According to r²SCAN, chalcopyrite ZnSiSb<sub>2</sub> (temperature: 300) has a lattice thermal conductivity along c at 300 K by the Boltzmann equation in r2SCAN of 19.82 W/(m K).
According to rev-vdW-DF2, Hg<sub>3</sub>S<sub>2</sub>O<sub>7</sub> (space group P1, No. 1) has a net magnetic moment of 0.0 μB/atom.
At the r²SCAN level, Sc<sub>4</sub>TaN<sub>5</sub> (space group I4/m, No. 87) shows a contrast of the reflectance between polarisations at 555 nm of 6 points.
At the r²SCAN level, potassium lutetium double molybdate (space group Pbcn, No. 60) shows a density of 4.86 g/cm³, an energy above competing phases of -27 meV/atom and a cohesive energy of 5.88 eV/atom.
At the r2SCAN+rVV10 level, the (110) surface of Ta2W3Si10 (space group I4/mmm) shows a surface energy of 2.7 J/m2.
According to HSE, Zr<sub>3</sub>GeO<sub>8</sub> (space group I-42m, No. 121) has a formation energy of -3.1 eV/atom.
According to r2SCAN+U, lithium nickel oxide (space group C2/m, No. 12) has a largest atomic moment of 0.97 μB, a magnetisation of 0.00 T and a lead of parallel spins over the best other order of -6 meV per magnetic atom.
According to BSE on r2SCAN, V(O<sub>2</sub>)F<sub>3</sub> (space group Cmcm, No. 63) has a linear dichroism of the O K edge of 11.72 Mb and a depth of the O K edge's first peak under the conduction band by the Bethe-Salpeter equation of 3.4 eV.
At the r²SCAN level, MgCo2S4 (space group Fd-3m) shows a formation energy of -0.8 eV/atom.
At the r²SCAN level, tetragonal bismuth oxyiodide shows a density of 7.58 g/cm³, an energy above competing phases of -26 meV/atom and a cohesive energy of 3.17 eV/atom. As measured, it has a density of 7.922 g/cm³.
According to r²SCAN, the (0001) surface of ScNbB4 (space group P6/mmm) has a surface energy of 3.5 J/m2.
At the HSE level, BeSnP<sub>2</sub> (space group P-4m2, No. 115) shows a calculated least direct gap of 2.03 eV.